Calculated properties

formula & symmetry & system & theory & isotropic hyperfine parameter A_iso of ¹⁴N [MHz] & axial part b of the ¹⁴N hyperfine interaction (A∥ = a_iso + 2b) [MHz] & ¹⁴N quadrupole coupling constant e²qQ/h [MHz] & EFG asymmetry parameter η & spin density integrated over the atom's Voronoi cell [electrons] & integrated s spin density inside the atomic PAW sphere [electrons] \\
\hline
wurtzite AlN & P6₃mc & O at the N position adjacent to Hf at the Al position (ON–HfAl), charge +1, spin 1/2, about C1 symmetry, nucleus: N with 4 Al at 1.88 to 1.89 Å, 3.55 Å from the atom with the most spin & DFT-HSE06 & 28.8 & 2.43 & 0.20 & 0.73 & 0.061 & 0.010 \\